compound & space group & case & functional & remark & result \\
\hline
HfO8SnZn4 & F-43m & - & GGA-PBE & doubtful: it includes the strain energy of another functional's geometry & formation energy from the elements -1.75 eV/atom \\
CdI2-type Br2Mg & - & nanosheet, 1 layer & PBE+D3 & - & EA 2.08 eV \\
BGaP2 & P3m1 & - & GGA-PBEsol & - & C33 310.4 GPa; C44 66.28 GPa; Hill-averaged Poisson ratio 0.206; HV (empirical estimate) 12.33 GPa; polycrystalline longitudinal sound velocity 7.616 km/s; isotropic aggregate VS 4.636 km/s \\
B1 BrCs (001) & - & 3.6 Å film & GGA-PBEsol & - & EA 1.33 eV \\
Co4Rh3Ru5 & C2 & - & GGA-PBEsol & - & computed VBM–CBM gap 0.00 eV \\
LiAg & R-3m & (10-10) surface, 4.2 Å film & GGA-PBE & - & average nearest-neighbor distance 2.750 angstrom; film thickness t from the outermost nuclear positions 3.574 angstrom; shortest interatomic distance 2.618 angstrom \\
AlGa2B3N6 & Cm & (010) surface, 12.9 Å film & HSE03 & doubtful: the cells may differ in a second way, such as a distortion that only some of them made, so their differences needn't come from the stated change & EA 2.69 eV \\
HfOs2 & P63/mmc & Ta replacing Hf (Ta_{Hf}), 1 in 12 & r²SCAN & - & N(E) within ~0.4 eV of EF 0.820 states/eV per atom \\